DFT results

| Formula | Symmetry | Case | Theory | Work function [eV] |
|---|---|---|---|---|
| LaRh2Si2 | I4/mmm | (112) surface | r²SCAN+rVV10 | 3.86 |
| CsCl-type CaPd | Pm-3m, cubic | (211) surface plane | DFT (PBE) | 2.96 |
| tetragonal Al2BaIr2 | P4/nmm, tetragonal | (001) surface plane | DFT (r2SCAN) | 2.00 |
| Li3Pd | Fm-3m | (311) surface | DFT (r2SCAN) | 2.77 |